am-In₂O₃, In atom (with a share of the trapped electrons; neighbours O at 2.14, 2.14, 2.16 and 2.45 Å; nearest metal In at 2.88 Å; 3.1 Å from the defect) at interstitial H (charge -1; as a hydroxyl; nearest metals In at 2.4 Å, In at 2.5 Å, In at 2.6 Å, In at 2.8 Å and In at 3.1 Å) by HSE06 ΔSCF on r2SCAN geometries (remark: not checked against measurements; a learned potential made the glass; the structure isn't a minimum in HSE06; metals trap two of the electrons, and in HSE06 such forms are almost never as stable as charge +1; includes a lasting rearrangement of the glass; without the cell's charged background, about 0.2 eV higher per unit of positive charge) → In 3d XPS binding energy shift vs. the mean over In atoms in the defect-free film 0.02 eV
first transition state in the aqueous cleavage of the Si-N bond of Si(NH2)F2-NHSiH3 (a cluster model of silicon nitride) by F⁻, 3 further explicit waters, etchant at 1 mol/L, associative path; at this point: Si-O forms by B3LYP-D4/C-PCM → interatomic distance r(Si-N) for the bond to the departing group 1.694 Å, magnitude of the imaginary vibrational frequency 41 1/cm, forming Si–O bond distance 2.533 Å, forming bond–leaving group bond angle 81 °
Ti–Rh pair (neutral atoms, isolated), vs. E_cm, classical scattering on the repulsive part of V(r), lowest state found by scalar-relativistic ωB97M-V (remark: not checked against measurements) → cross section for momentum transfer at an energy of 100 eV 3.63 Å², cross section for momentum transfer at an energy of 300 eV 2.36 Å², cross section for momentum transfer at an energy of 1000 eV 1.35 Å², cross section for momentum transfer at an energy of 3000 eV 0.693 Å²
B1 YP by r2SCAN + Boltzmann transport with electron-phonon scattering (remark: this method missed its lab check) → electron-phonon resistivity ρ_e-ph at T = 295 K 37.8 micro-ohm cm, electron mean free path λ at 295 K, from the ρλ product and the phonon-limited resistivity 27.2 nm
N_O in amorphous Ga-Zn oxide (Ga:Zn = 1:5), avg. over sites by HSE06 (relaxed in HSE06) (remark: a learned potential made the glass; not checked against measurements, and a related check on crystals missed) → O vacancy filling energy relative to ½N₂ (q = 0 empty, q = -1 filled, E_F at the CBM, negative if exothermic) 0.23 eV, O vacancy filling energy relative to ½N₂ (q = +2 empty, q = -1 filled, E_F at the CBM, negative if exothermic) -0.71 eV
4H-SiC (space group P63mc), V on C's site, 4H polytype, quasi-cubic (k) C site, charge +3, V relaxed off the site, like an interstitial beside a vacancy by r2SCAN meta-GGA → vanadium–carbon separation (3 closest C atoms neighbouring V or its initial position) 2.01 Å, longitudinal force constant between V and each of the 3 nearest C atoms neighboring it or its starting site 9.9 eV/Å², vanadium–silicon separation (3 closest Si atoms neighbouring V or its initial position) 2.27 Å, longitudinal force constant between V and each of the 3 nearest Si atoms neighboring it or its starting site 13.5 eV/Å², interatomic distance between V and the 4th nearest of the silicon atoms neighboring it or its starting position 3.44 Å, V–Si stretching force constant for the 4th nearest Si among the neighbors of V and of its initial site -1.5 eV/Å²
reaction SiCH3* → CH3* + Si* on Si-terminated TiSi(210) (axes b < c < a) by rev-vdW-DF2 → C-Si separation at the saddle point for the dissociating bond 2.72 Å, absolute value of the transition-state imaginary frequency, frozen slab 159 1/cm, net Bader charge on the adsorbate in the activated complex -0.43 e, zero-point energy correction to the forward activation energy -0.07 eV
Ta(NtBu)(NEt2)3 adsorbed on a free sheet of graphene, coverage 0.68 × 10¹⁴ cm⁻², molecular state by RPBE-D3//r2SCAN+rVV10 (remark: not checked against measurements) → adsorption energy (negative if bound) -0.96 eV